Computed values

crystal & case & theory & remark & core-level Mg 2p3/2 binding-energy shift (relative to the substrate's own line) [eV] \\
\hline
clean MgO(100) & surface Mg atom (bonded to 5 O, and to Cl of the adsorbate; 0.1 Å above the adsorbate-free surface's top heavy atom) beside intact adsorbed MoO2Cl2, coverage = 0.71/nm2 & PBEsol ΔSCF on r²SCAN+rVV10 geometries & its lab check passed, but had no case like this; a bond of the surface opens & 0.65 \\